[HSE06@PBE] MgSnO2 [P21/m]: calculated lowest direct band-gap energy E_dir = 3.284 eV
[optB88-vdW] zinc-blende SiGe [F-43m]: aggregate compressional wave velocity VP = 6.214 km s⁻¹, transverse sound velocity vt of the polycrystalline aggregate = 3.851 km s⁻¹, ΘD (elastic) = 450.0 K
[mBJ] GaAl2As3 [Imm2] (remark: doubtful): CBM effective mass = 0.39 mₑ
[MACE-MPA-0 (machine-learned potential)] HfMg2 [Fd-3m]: mean atomic volume = 21.5 Å³ per atom
[GGA-PBEsol] alpha-GeTe [R3m], -1.6% equibiaxial strain in (10-10): frequency of the lowest Γ-point optical mode (negative values denote imaginary frequencies) = 67.14 cm⁻¹
[PBE+U] LuMo2FeO8 [P1]: highest spin magnetic moment among all atomic sites = 3.750 μB
[LDA] Na5LiSe3 [P-62m], at 2 GPa: calculated band gap = 0.86 eV
[GGA-PBEsol] BeVMn [Ama2], +1% biaxial strain in the (001) plane: mean atomic volume = 10.5 Å³ per atom
[GGA-PBE] ZrTiSi2 [Pmn21], -1.2% equibiaxial strain in (001): mean atomic volume = 16.1 Å³ per atom
[MACE-MPA-0 (machine-learned potential)] Ge2O3 [P21/c]: frequency of the lowest Γ-point optical mode (negative values denote imaginary frequencies) = 83.04 cm⁻¹
[GW (G₀W₀@LDA)] WMoSeTe3 [P3m1] (remark: doubtful): calculated band gap = 0.94 eV
[r2SCAN+SOC] Tl2Cd2Cl3I3 [P-4m2] (remark: doubtful: it includes the strain energy of another functional's geometry): formation energy per atom = -0.95 eV per atom